With LAK, we obtain for LuCuAs<sub>2</sub> (P4/nmm, #129) (DFT-r2SCAN optimised crystal structure) a ballistic conductance per area (across the (001) plane) of 0.0812 ×10¹⁵ S/m², a ballistic conductance per area (across the (100) plane) of 0.506 ×10¹⁵ S/m², a ballistic conductance per area (across the (110) plane) of 0.434 ×10¹⁵ S/m², a ballistic conductance per area (across the (101) plane) of 0.472 ×10¹⁵ S/m² and a ballistic conductance per area (across the (111) plane) of 0.419 ×10¹⁵ S/m².